Simulation summary

According to harmonic transition-state theory on optB88-vdW//rev-vdW-DF2, the reaction cyclo[C(CH2CH3)CH2CHCHCHCH]* → PhEt* + H* on Ru(10-11) (PhEt: ethylbenzene) (remark: the same calculation in rev-vdW-DF2 missed its lab check on barriers) has a 200 °C forward rate constant, log10(k/s⁻¹) of 10.5, a 300 °C forward rate constant, log10(k/s⁻¹) of 11.0, a 400 °C forward rate constant, log10(k/s⁻¹) of 11.4 and a lg(k_rev/s⁻¹) at 300 °C, site-normalised, unit coverages of 4.0.

According to harmonic transition-state theory on rev-vdW-DF2, the reaction Mo(CH2CHCH2)Cp(CO)2* + O* → MoCp(CO)2* + CH2CH(CH2)O* on Mo(321) (remark: this method missed its lab check on barriers; the barrier may be far too high, as the path may not begin at the reactant's lowest pose; only an estimate, as no saddle converged) has a log10 of the forward reaction rate per site in s⁻¹ at unit coverages and 200 °C of -23.0, a log10 of the forward reaction rate per site in s⁻¹ at unit coverages and 300 °C of -16.6, a log10 of the forward reaction rate per site in s⁻¹ at unit coverages and 400 °C of -12.1 and a lg(k_rev/s⁻¹) at 300 °C, site-normalised, unit coverages of -11.4.